| Formula | Space group | Theory | Remark | Result | measured |
|---|---|---|---|---|---|
| LiScIrAs | F-43m, cubic | vdW-DF3-opt1 | - | density of states within about 0.2 eV of the Fermi energy 0.082 states/eV per atom | - |
| TiN | P-62m | PBEsol | - | density of states within about 0.2 eV of the Fermi energy 0.857 states/eV per atom; direction-averaged Drude plasma frequency 3.838 eV; in-plane Drude plasma frequency 2.986 eV; unscreened plasma frequency along c 5.134 eV; ρ0λ averaged over transport directions 8.937 10⁻¹⁶ Ω m²; ρ0λ within the basal plane 14.61 10⁻¹⁶ Ω m² | TiN (Fm-3m): plasma energy = 7 eV |
| NaCl-type InP | - | r2SCAN | - | density of states within about 0.2 eV of the Fermi energy 0.506 states/eV per atom; mean Fermi speed 7.008 10⁵ m/s; polycrystalline shear modulus in the Voigt-Reuss-Hill approximation 42.05 GPa; Young's modulus (Voigt–Reuss–Hill average) 108.3 GPa; elastic modulus C11 165.2 GPa; elastic modulus C12 45.42 GPa | InP (F-43m): shear modulus = 34 GPa; InP (zincblende, F-43m): Young's modulus = 92 GPa (single crystal, 300 K, any direction within (111) plane, derived from measured elastic constants, ultrasound velocity) |
| Zr2Sn | P63/mmc, hexagonal | WC | doubtful | density of states within about 0.2 eV of the Fermi energy 0.396 states/eV per atom | - |